{"compound": "monoclinic hafnium oxide", "space_group": "P2₁/c, #14", "system": "Ta–Sr complex (TaHf–SrHf), charge 0, spin 1/2, about C1 symmetry, nucleus: Ta with 7 O at 1.86 to 2.23 Å, part of the defect, 3.87 Å from the atom with the most spin", "method": "r2SCAN on HSE06 geometries", "∫(ρ↑ − ρ↓) dV over the atom's Voronoi cell [electrons]": 0.000}
{"compound": "diamond cubic silicon", "system": "Pt–Ga complex (PtSi–GaSi), charge 0, spin 1/2, about Cs symmetry, nucleus: Si with 1 Pt at 2.33 Å and 3 Si at 2.35 to 2.39 Å, 2.33 Å from the atom with the most spin, mean of 2 alike", "method": "PBEsol on HSE06 geometries", "∫(ρ↑ − ρ↓) dV over the atom's Voronoi cell [electrons]": 0.057}
{"compound": "wurtzite gallium nitride", "space_group": "P6₃mc, #186", "system": "Zn–Mn complex (ZnGa–MnGa), charge 0, spin 3/2, about Cs symmetry, nucleus: Mn with 4 N at 1.81 to 1.94 Å, part of the defect and with the most spin", "method": "HSE06", "∫(ρ↑ − ρ↓) dV over the atom's Voronoi cell [electrons]": 3.104, "s contribution to the site's PAW-sphere spin magnetisation [electrons]": 0.021, "p-orbital spin population in the atom's PAW sphere [electrons]": 0.022, "atomic d spin population ρd (PAW sphere) [electrons]": 3.006}
{"compound": "zinc-blende silicon carbide", "system": "vacancy–P complex (VSi–PSi), 3C polytype, charge -1, spin 1, about Cs symmetry, nucleus: Si with 4 C at 1.82 to 1.92 Å, 1.82 Å from the atom with the most spin, mean of 2 alike", "method": "PBEsol on HSE06 geometries", "∫(ρ↑ − ρ↓) dV over the atom's Voronoi cell [electrons]": 0.014}